We ran PBEsol+DMFT at 600 K with a fixed double counting on Li4Fe4CoAs5 in P4/n (double counting: fixed, kelvin: 600) and found that its minimum of the magnetic-ion character at the VBM and at the CBM (DMFT, 0 if gapless or if the gap is set by a wide band) is 0.00 %.